Simulation summary

HfTe2 (P-3m1), sheet, 5 layers
functional: DFT (PBEsol)
electronic density of states near the Fermi level (within about 0.2 eV): 0.287 states/eV per atom

YPbPSe (P4/mmm), neutral P-on-Se antisite, 32-atom cell
functional: DFT (PBE)
electronic density of states near the Fermi level (within about 0.4 eV): 0.149 states/eV per atom

Al₂CTe (R3m), (11-20) surface plane, 5.5 Å film
functional: HSE06@PBE
calculated band gap: 0.90 eV

BaCdFP (P4/nmm), (100) surface plane, 8.6 Å film
functional: BLYP
remark: doubtful: it includes the strain energy of another functional's geometry
surface energy per unit area: 0.55 J/m2